We ran r²SCAN, at 300 K with vibrations on triclinic Ga3Si6P3N16 [P1, no. 1] and found that its r2SCAN volume at 300 K including vibrational effects is 10.81 Å³ per atom.

When SbO2 [Pna21] is calculated with r²SCAN, an upper bound, the polar well depth is 3.1 meV atom⁻¹ and the barrier height ΔE for switching the polarization from +P to −P is 3.1 meV atom⁻¹.

When rhombohedral Cu4SnP10 [R3m, no. 160] (temperature: 300) is calculated with Boltzmann equation in PET-MAD, on a structure that the potential relaxed and DFT didn't, the average κL at 300 K (MLIP, BTE) is 2.43 W m-1 K-1, the largest eigenvalue of the κl tensor at 300 K (MLIP + BTE) is 2.43 W m-1 K-1, the lowest directional lattice thermal conductivity at 300 K from the Boltzmann transport equation with a machine-learning interatomic potential is 2.43 W m-1 K-1, the ratio of maximum to minimum directional lattice thermal conductivity at 300 K from the Boltzmann transport equation with a machine learning interatomic potential is 1.00, the κL,avg (300 K, isotopically pure, BTE, MLIP) is 2.47 W m-1 K-1 and the mean relative phonon linewidth at 300 K (BTE, machine-learning potential) is 3.20 %.

We ran r²SCAN+rVV10 on the (10-1) monoclinic (ClO2)PF6 surface [C2/c, no. 15] and found that its surface energy γ is 0.21 J/m^2.